Simulation summary

PRuTa in Pnma, No. 62
functional: r²SCAN + spin-orbit coupling
remark: The undoped crystal's own electrons and holes change the coefficient by 10 μV/K or more up to 10²¹ per cm³ at 300 K, up to 10²¹ at 600 K and up to 10²¹ at 900 K, and the second set's often at heavier doping and lower temperature too. Those values, of which some even have their sign reversed, hang on the overlap, and on giving electrons and holes the same relaxation time. r2SCAN can close a real gap. HSE06 gives these bands no gap
intrinsic Seebeck coefficient at 300 K with DOS scattering: -6 μV K⁻¹
intrinsic Seebeck coefficient at 600 K with DOS scattering: -9 μV K⁻¹
intrinsic Seebeck coefficient at 900 K with DOS scattering: -7 μV K⁻¹

Ba4BiOP in I4mm, No. 107
functional: r²SCAN + spin-orbit coupling
remark: The undoped crystal's own electrons and holes change the coefficient by 10 μV/K or more up to 10¹⁸ per cm³ at 600 K and up to 10¹⁹ at 900 K, and the second set's often at heavier doping and lower temperature too. Those values hang on the gap, and on giving electrons and holes the same relaxation time. r2SCAN usually makes a gap too narrow. HSE06 gives these bands a gap of 0.69 eV
intrinsic Seebeck coefficient at 300 K with DOS scattering: -157 μV K⁻¹
intrinsic Seebeck coefficient at 600 K with DOS scattering: -123 μV K⁻¹
intrinsic Seebeck coefficient at 900 K with DOS scattering: -102 μV K⁻¹

NaPt3O4 in Pm-3n
functional: r²SCAN + spin-orbit coupling
remark: The undoped crystal's own electrons and holes change the coefficient by 10 μV/K or more up to 10²¹ per cm³ at 300 K, up to 10²¹ at 600 K and up to 10²¹ at 900 K, and the second set's often at heavier doping and lower temperature too. Those values hang on the overlap, and on giving electrons and holes the same relaxation time. r2SCAN can close a real gap
intrinsic Seebeck coefficient at 300 K with DOS scattering: 12 μV K⁻¹
intrinsic Seebeck coefficient at 600 K with DOS scattering: 23 μV K⁻¹
intrinsic Seebeck coefficient at 900 K with DOS scattering: 26 μV K⁻¹

413 MAX phase AlN3Ti4
functional: r²SCAN + spin-orbit coupling
remark: The undoped crystal's own electrons and holes change the coefficient by 10 μV/K or more up to 10²¹ per cm³ at 300 K, up to 10²¹ at 600 K and up to 10²¹ at 900 K, and the second set's often at heavier doping and lower temperature too. Those values, of which some even have their sign reversed, hang on the overlap, and on giving electrons and holes the same relaxation time. r2SCAN can close a real gap. HSE06 gives these bands no gap
intrinsic Seebeck coefficient at 300 K with DOS scattering: -25 μV K⁻¹
intrinsic Seebeck coefficient at 600 K with DOS scattering: -30 μV K⁻¹
intrinsic Seebeck coefficient at 900 K with DOS scattering: -28 μV K⁻¹

Nb2Rh2GaSb in I-42d
functional: r²SCAN + spin-orbit coupling
remark: The undoped crystal's own electrons and holes change the coefficient by 10 μV/K or more up to 10¹⁸ per cm³ at 600 K and up to 10¹⁹ at 900 K, and the second set's often at heavier doping and lower temperature too. Those values, of which some even have their sign reversed, hang on the gap, and on giving electrons and holes the same relaxation time. HSE06 gives these bands a gap of 0.91 eV
intrinsic Seebeck coefficient at 300 K with DOS scattering: -605 μV K⁻¹
intrinsic Seebeck coefficient at 600 K with DOS scattering: -299 μV K⁻¹
intrinsic Seebeck coefficient at 900 K with DOS scattering: -234 μV K⁻¹

Bi4PbTe7 in P-3m1, No. 164
functional: r²SCAN + spin-orbit coupling
remark: The undoped crystal's own electrons and holes change the coefficient by 10 μV/K or more up to 10¹⁹ per cm³ at 300 K, up to 10²⁰ at 600 K and up to 10²⁰ at 900 K, and the second set's often at heavier doping and lower temperature too. Those values, of which some even have their sign reversed, hang on the gap, and on giving electrons and holes the same relaxation time. r2SCAN usually makes a gap too narrow. HSE06 gives these bands a gap of 0.07 eV
intrinsic Seebeck coefficient at 300 K with DOS scattering: -81 μV K⁻¹
intrinsic Seebeck coefficient at 600 K with DOS scattering: -93 μV K⁻¹
intrinsic Seebeck coefficient at 900 K with DOS scattering: -86 μV K⁻¹

TiS3 (titanium trisulfide) in P21/m, No. 11
functional: HSE06 + spin-orbit coupling
intrinsic Seebeck coefficient at 600 K with DOS scattering: 93 μV K⁻¹
intrinsic Seebeck coefficient at 900 K with DOS scattering: 79 μV K⁻¹

SrCaZnAs2 in Cmc21
functional: r²SCAN + spin-orbit coupling
remark: The undoped crystal's own electrons and holes change the coefficient by 10 μV/K or more up to 10¹⁸ per cm³ at 900 K, and the second set's often at heavier doping and lower temperature too. Those values hang on the gap, and on giving electrons and holes the same relaxation time. r2SCAN usually makes a gap too narrow. HSE06 gives these bands a gap of 1.24 eV
intrinsic Seebeck coefficient at 600 K with DOS scattering: -350 μV K⁻¹
intrinsic Seebeck coefficient at 900 K with DOS scattering: -303 μV K⁻¹

PtRb2Te2 in Immm, No. 71
functional: r²SCAN + spin-orbit coupling
remark: The undoped crystal's own electrons and holes change the coefficient by 10 μV/K or more up to 10¹⁹ per cm³ at 900 K, and the second set's often at heavier doping and lower temperature too. Those values hang on the gap, and on giving electrons and holes the same relaxation time. r2SCAN usually makes a gap too narrow. HSE06 gives these bands a gap of 1.57 eV
intrinsic Seebeck coefficient at 600 K with DOS scattering: -913 μV K⁻¹
intrinsic Seebeck coefficient at 900 K with DOS scattering: -632 μV K⁻¹

CsCl-type GaIr in Pm-3m, No. 221
functional: r²SCAN + spin-orbit coupling
remark: The undoped crystal's own electrons and holes change the coefficient by 10 μV/K or more up to 10²¹ per cm³ at 300 K, up to 10²¹ at 600 K and up to 10²¹ at 900 K, and the second set's often at heavier doping and lower temperature too. Those values, of which some even have their sign reversed, hang on the overlap, and on giving electrons and holes the same relaxation time
intrinsic Seebeck coefficient at 300 K with DOS scattering: 14 μV K⁻¹
intrinsic Seebeck coefficient at 600 K with DOS scattering: 32 μV K⁻¹
intrinsic Seebeck coefficient at 900 K with DOS scattering: 47 μV K⁻¹

SrZnSbF in P4/nmm
functional: HSE06 + spin-orbit coupling
intrinsic Seebeck coefficient at 300 K with DOS scattering: -470 μV K⁻¹
intrinsic Seebeck coefficient at 600 K with DOS scattering: -297 μV K⁻¹
intrinsic Seebeck coefficient at 900 K with DOS scattering: -238 μV K⁻¹

Cl2La3Si3 in C2/m, No. 12
functional: r²SCAN + spin-orbit coupling
remark: The undoped crystal's own electrons and holes change the coefficient by 10 μV/K or more up to 10²¹ per cm³ at 300 K, up to 10²¹ at 600 K and up to 10²¹ at 900 K, and the second set's often at heavier doping and lower temperature too. Those values, of which some even have their sign reversed, hang on the overlap, and on giving electrons and holes the same relaxation time. r2SCAN can close a real gap. HSE06 gives these bands no gap
intrinsic Seebeck coefficient at 300 K with DOS scattering: -25 μV K⁻¹
intrinsic Seebeck coefficient at 600 K with DOS scattering: -31 μV K⁻¹
intrinsic Seebeck coefficient at 900 K with DOS scattering: -27 μV K⁻¹

α-mercurous molybdate
functional: r²SCAN + spin-orbit coupling
intrinsic Seebeck coefficient at 900 K with DOS scattering: 131 μV K⁻¹

CaCuS3Y in Cmcm, No. 63
functional: r²SCAN + spin-orbit coupling
intrinsic Seebeck coefficient at 900 K with DOS scattering: -792 μV K⁻¹

In2Te5(I) in Cc
functional: HSE06 + spin-orbit coupling
intrinsic Seebeck coefficient at 600 K with DOS scattering: -810 μV K⁻¹
intrinsic Seebeck coefficient at 900 K with DOS scattering: -559 μV K⁻¹

Cd2Hg2MgSe5 in I-4m2, No. 119
functional: r²SCAN + spin-orbit coupling
remark: The undoped crystal's own electrons and holes change the coefficient by 10 μV/K or more up to 10¹⁸ per cm³ at 600 K and up to 10¹⁹ at 900 K, and the second set's often at heavier doping and lower temperature too. Those values, of which some even have their sign reversed, hang on the gap, and on giving electrons and holes the same relaxation time. r2SCAN usually makes a gap too narrow. HSE06 gives these bands a gap of 0.86 eV
intrinsic Seebeck coefficient at 300 K with DOS scattering: -741 μV K⁻¹
intrinsic Seebeck coefficient at 600 K with DOS scattering: -352 μV K⁻¹
intrinsic Seebeck coefficient at 900 K with DOS scattering: -226 μV K⁻¹